formula  symmetry  theory  result
CsBe2AcF8  R-3  DFT-r2SCAN  principal component of the electric field gradient at the cesium site 7.92 ×10²¹ V/m²; η of the EFG at Cs 0.00; Cs quadrupolar coupling constant CQ (absolute value) 0.657 MHz; highest-frequency Cs NQR line 0.141 MHz; principal component of the electric field gradient at the beryllium site -0.41 ×10²¹ V/m²; η of the EFG at Be 0.00
Nb3B2  P4/mbm  DFT-r2SCAN  principal component of the electric field gradient at the boron site -0.16 ×10²¹ V/m²; η of the EFG at B 0.98; B quadrupolar coupling constant CQ (absolute value) 0.154 MHz; highest-frequency B NQR line 0.088 MHz
bismuth(III) fluoride  Cmcm  DFT-r2SCAN  principal component of the electric field gradient at the bismuth site -7.84 ×10²¹ V/m²; η of the EFG at Bi 0.53; Bi quadrupolar coupling constant CQ (absolute value) 80.0 MHz; highest-frequency Bi NQR line 13.0 MHz
La3Ag2Al9  Immm  DFT-r2SCAN  principal component of the electric field gradient at the silver site 0.33 ×10²¹ V/m²; η of the EFG at Ag 0.48
MnRhAs2  Pmn2_1  DFT-r2SCAN  principal component of the electric field gradient at the manganese site -2.97 ×10²¹ V/m²; η of the EFG at Mn 0.57; Mn quadrupolar coupling constant CQ (absolute value) 23.7 MHz; highest-frequency Mn NQR line 6.73 MHz; principal component of the electric field gradient at the rhodium site -1.98 ×10²¹ V/m²; η of the EFG at Rh 0.00
Zr2WB6  P6/mmm  DFT-r2SCAN  principal component of the electric field gradient at the boron site -0.45 ×10²¹ V/m²; η of the EFG at B 0.08; B quadrupolar coupling constant CQ (absolute value) 0.446 MHz; highest-frequency B NQR line 0.223 MHz
Na2UZr2Se6  C2/m  r2SCAN+rVV10  principal component of the electric field gradient at the sodium site -0.18 ×10²¹ V/m²; η of the EFG at Na 0.40; Na quadrupolar coupling constant CQ (absolute value) 0.447 MHz; highest-frequency Na NQR line 0.229 MHz; principal component of the electric field gradient at the zirconium site -1.82 ×10²¹ V/m²; η of the EFG at Zr 0.12
BaScHS2  P4/mmm  DFT-r2SCAN  principal component of the electric field gradient at the sulfur site -1.52 ×10²¹ V/m²; η of the EFG at S 0.50; S quadrupolar coupling constant CQ (absolute value) 2.55 MHz; highest-frequency S NQR line 1.33 MHz
Sc3Fe4Si4  Immm  DFT-r2SCAN  principal component of the electric field gradient at the iron site -5.27 ×10²¹ V/m²; η of the EFG at Fe 0.41
tricalcium tellurate  R-3  DFT-r2SCAN  principal component of the electric field gradient at the calcium site -1.71 ×10²¹ V/m²; η of the EFG at Ca 0.37; Ca quadrupolar coupling constant CQ (absolute value) 1.69 MHz; highest-frequency Ca NQR line 0.356 MHz
LiMoO2  C2/m  r2SCAN+U  principal component of the electric field gradient at the lithium site 0.111 ×10²¹ V/m²; η of the EFG at Li 0.91; Li quadrupolar coupling constant CQ (absolute value) 0.108 MHz; highest-frequency Li NQR line 0.061 MHz; principal component of the electric field gradient at the molybdenum site 1.13 ×10²¹ V/m²; η of the EFG at Mo 0.68
Pd7SnBi2As2  I4/mmm  DFT-r2SCAN  principal component of the electric field gradient at the tin site 1.96 ×10²¹ V/m²; η of the EFG at Sn 0.09; principal component of the electric field gradient at the bismuth site -10.8 ×10²¹ V/m²; η of the EFG at Bi 0.05; Bi quadrupolar coupling constant CQ (absolute value) 111 MHz; highest-frequency Bi NQR line 18.4 MHz
Ba3In2Sn2  Immm  DFT-r2SCAN  principal component of the electric field gradient at the indium site -3.76 ×10²¹ V/m²; η of the EFG at In 0.12; In quadrupolar coupling constant CQ (absolute value) 70.1 MHz; highest-frequency In NQR line 11.7 MHz; principal component of the electric field gradient at the tin site -10.4 ×10²¹ V/m²; η of the EFG at Sn 0.60
Ba2AuGaTe5  Cmc2_1  r2SCAN+rVV10  principal component of the electric field gradient at the gallium site -1.93 ×10²¹ V/m²; η of the EFG at Ga 0.30; Ga quadrupolar coupling constant CQ (absolute value) 7.97 MHz; highest-frequency Ga NQR line 4.04 MHz
Ba3AuIn3Ge2  P-62m  DFT-r2SCAN  principal component of the electric field gradient at the barium site 4.55 ×10²¹ V/m²; η of the EFG at Ba 0.10; Ba quadrupolar coupling constant CQ (absolute value) 25.9 MHz; highest-frequency Ba NQR line 13.0 MHz; principal component of the electric field gradient at the indium site -5.56 ×10²¹ V/m²; η of the EFG at In 0.25
MnPd3  I4/mmm  DFT-r2SCAN  principal component of the electric field gradient at the manganese site -0.08 ×10²¹ V/m²; η of the EFG at Mn 0.00; Mn quadrupolar coupling constant CQ (absolute value) 0.675 MHz; highest-frequency Mn NQR line 0.203 MHz
Cu2HgGeTeSe3  Cm  r2SCAN+rVV10  principal component of the electric field gradient at the copper site -1.04 ×10²¹ V/m²; η of the EFG at Cu 0.98; Cu quadrupolar coupling constant CQ (absolute value) 5.52 MHz; highest-frequency Cu NQR line 3.18 MHz; principal component of the electric field gradient at the germanium site -1.18 ×10²¹ V/m²; η of the EFG at Ge 0.35
C8H9N3S  P21  r2SCAN+rVV10  principal component of the electric field gradient at the sulfur site 17.4 ×10²¹ V/m²; η of the EFG at S 0.95; S quadrupolar coupling constant CQ (absolute value) 29.2 MHz; highest-frequency S NQR line 16.6 MHz
Ba4Zn6F19  I23  DFT-r2SCAN  principal component of the electric field gradient at the barium site 4.04 ×10²¹ V/m²; η of the EFG at Ba 0.00; Ba quadrupolar coupling constant CQ (absolute value) 23.1 MHz; highest-frequency Ba NQR line 11.5 MHz; principal component of the electric field gradient at the zinc site 1.90 ×10²¹ V/m²; η of the EFG at Zn 0.46
Zr3Cu4Ga4  Immm  DFT-r2SCAN  principal component of the electric field gradient at the copper site -1.81 ×10²¹ V/m²; η of the EFG at Cu 0.09; Cu quadrupolar coupling constant CQ (absolute value) 9.62 MHz; highest-frequency Cu NQR line 4.82 MHz
ErRh3Si2  P6/mmm  DFT-r2SCAN  principal component of the electric field gradient at the rhodium site 5.15 ×10²¹ V/m²; η of the EFG at Rh 0.02; principal component of the electric field gradient at the silicon site -4.18 ×10²¹ V/m²; η of the EFG at Si 0.00
Pd5SbAs  P4/mmm  DFT-r2SCAN  principal component of the electric field gradient at the antimony site 2.15 ×10²¹ V/m²; η of the EFG at Sb 0.00; Sb quadrupolar coupling constant CQ (absolute value) 28.2 MHz; highest-frequency Sb NQR line 8.45 MHz; principal component of the electric field gradient at the arsenic site 2.21 ×10²¹ V/m²; η of the EFG at As 0.00
K3CmF8  I4/mmm  DFT-r2SCAN  principal component of the electric field gradient at the fluorine site 12.6 ×10²¹ V/m²; η of the EFG at F 0.10
Y6Ge2TeS3  C2/m  DFT-r2SCAN  principal component of the electric field gradient at the germanium site -0.76 ×10²¹ V/m²; η of the EFG at Ge 0.77; Ge quadrupolar coupling constant CQ (absolute value) 3.58 MHz; highest-frequency Ge NQR line 0.567 MHz; principal component of the electric field gradient at the tellurium site 4.45 ×10²¹ V/m²; η of the EFG at Te 0.50
Sc8MgIr2  C2/m  DFT-r2SCAN  principal component of the electric field gradient at the magnesium site 0.98 ×10²¹ V/m²; η of the EFG at Mg 0.80; Mg quadrupolar coupling constant CQ (absolute value) 4.73 MHz; highest-frequency Mg NQR line 1.29 MHz
La(SeO4)F  C2/m  DFT-r2SCAN  principal component of the electric field gradient at the fluorine site 2.12 ×10²¹ V/m²; η of the EFG at F 0.62
La3CoO7  Cmcm  r2SCAN+U  principal component of the electric field gradient at the cobalt site 12.4 ×10²¹ V/m²; η of the EFG at Co 0.81; Co quadrupolar coupling constant CQ (absolute value) 126 MHz; highest-frequency Co NQR line 25.1 MHz
Tl3Ni2PaO6  C2/m  r2SCAN+U  principal component of the electric field gradient at the nickel site -0.68 ×10²¹ V/m²; η of the EFG at Ni 0.22; Ni quadrupolar coupling constant CQ (absolute value) 2.65 MHz; highest-frequency Ni NQR line 1.33 MHz
Na3Ce2AgSe6  C2/m  r2SCAN+rVV10  principal component of the electric field gradient at the silver site 1.63 ×10²¹ V/m²; η of the EFG at Ag 0.01
Sr2Pd2Zn  Immm  DFT-r2SCAN  principal component of the electric field gradient at the strontium site 4.88 ×10²¹ V/m²; η of the EFG at Sr 0.90; Sr quadrupolar coupling constant CQ (absolute value) 36.0 MHz; highest-frequency Sr NQR line 5.58 MHz; principal component of the electric field gradient at the palladium site -10.8 ×10²¹ V/m²; η of the EFG at Pd 0.91
rubidium hexafluorocobaltate(III)  C2/m  r2SCAN+U  principal component of the electric field gradient at the cobalt site 23.7 ×10²¹ V/m²; η of the EFG at Co 0.13; Co quadrupolar coupling constant CQ (absolute value) 241 MHz; highest-frequency Co NQR line 51.6 MHz
Rb2KVCl6  C2/m  r2SCAN+U+rVV10  principal component of the electric field gradient at the rubidium site -1.48 ×10²¹ V/m²; η of the EFG at Rb 0.98; Rb quadrupolar coupling constant CQ (absolute value) 4.76 MHz; highest-frequency Rb NQR line 2.74 MHz; principal component of the electric field gradient at the potassium site -0.78 ×10²¹ V/m²; η of the EFG at K 0.52